crystal	space group	case	method	remark	maximum stable defect charge q [e]
monoclinic HfO2	P21/c	pair made of interstitial H and interstitial N	HSE	H_i–N_i can rearrange into a lower defect; shallow levels aren't counted	4